According to r²SCAN+rVV10, W$_{2}$GeSi$_{3}$ (I4$_{1}$md) (remark: doubtful: it includes the strain energy of another functional's geometry) has a formation energy of -0.21 eV per atom. According to r2SCAN, SiIn (Fm$\bar{3}$m) has a volume of 21.9 Å³ per atom.